DFT results

RPBE ΔSCF on r²SCAN+rVV10 geometries predicts that a Mo atom (bonded to 6 F) of intact adsorbed MoF6 on bare Al(111) (coverage 0.91 per nm²) (remark: its lab check passed, but had no case like this; its calibration, in a metal, may not carry over; at best metastable, as a reacted form is lower; about the mean of a spin-split line; less sure for a transition metal in a compound) has a core-level Mo 3d5/2 binding energy (from the Fermi level, calibrated to one measured line) of 229.31 eV.

PBEsol ΔSCF on r²SCAN+rVV10 geometries predicts that a surface Mo atom (bonded to 10 Mo, and to C of the adsorbate; level with the adsorbate-free surface's top heavy atom; one of 3 alike) beside intact adsorbed CoCp2 on uncovered (110) face of molybdenum (0.89 nm⁻² coverage) (remark: its lab check passed, but had no case like this; partly dissociated, with a bond stretched by over 18%) has a core-level Mo 3d5/2 binding energy (from the Fermi level, calibrated to one measured line) of 227.69 eV and a core-level Mo 3d5/2 binding-energy shift (relative to the substrate's own line) of -0.21 eV.

r²SCAN ΔSCF on r²SCAN+rVV10 geometries gives a Mo atom (bonded to 6 C, and to Si of the surface) of intact adsorbed Mo(CO)6 on clean β-Si3N4(0001) slab (0.67 nm⁻² coverage) (remark: its lab check passed, but had no case like this; the surface is metastable, as it has a lower form; its calibration, in a metal, may not carry over; at best metastable, as a reacted form is lower; less sure for a transition metal in a compound) a core-level Mo 3d5/2 binding energy (from the vacuum level of the adsorbate-free surface, calibrated to one measured line) of 234.19 eV.

PBEsol ΔSCF on r²SCAN+rVV10 geometries predicts that a Mo atom (bonded to 6 C, and to Ga of the surface) of intact adsorbed Mo(CO)6 on bare GaN(10-10) (coverage 1.01 per nm²) (remark: its lab check passed, but had no case like this; its calibration, in a metal, may not carry over; less sure for a transition metal in a compound) has a core-level Mo 3d5/2 binding energy (from the vacuum level of the adsorbate-free surface, calibrated to one measured line) of 233.84 eV.